Calculated properties

When Si4SeS3 in P1 is calculated with PET-OMAD-S (machine-learned potential) (remark: doubtful: it includes the strain energy of another functional's geometry), the energy of mixing from SiSe and SiS in the Cmc21 structure is 3.032 meV/atom.